Simulation summary

We ran r2SCAN+U, by a search for non-collinear orders on YCu3GaTc3O12 (#148) and found that its total magnetization from a noncollinear calculation is 2.68 μB per formula unit.

We ran r2SCAN+U+rVV10, by a search for non-collinear orders on FeI (#216) and found that its total magnetization from a noncollinear calculation is 0.00 μB per formula unit.

When MoMn3Al2Ge2 (#115) is calculated with r2SCAN, by a search for non-collinear orders, the total magnetization from a noncollinear calculation is 4.65 μB per formula unit.

We ran r2SCAN+U, by a search for non-collinear orders on MgTi3O4 (#221) and found that its total magnetization from a noncollinear calculation is 0.00 μB per formula unit.

We ran r2SCAN+U, by a search for non-collinear orders on α-Cu3V2O8 (P-1) and found that its total magnetization from a noncollinear calculation is 0.00 μB per formula unit.

We ran r2SCAN, by a search for non-collinear orders on CuFeTeS (#156) and found that its total magnetization from a noncollinear calculation is 0.00 μB per formula unit.

When CaCu4Mn2O8 (#139) is calculated with r2SCAN+U, by a search for non-collinear orders, the total magnetization from a noncollinear calculation is 4.00 μB per formula unit.

We ran r2SCAN, by a search for non-collinear orders on MnInGaAlO6 (#1) and found that its total magnetization from a noncollinear calculation is 0.00 μB per formula unit.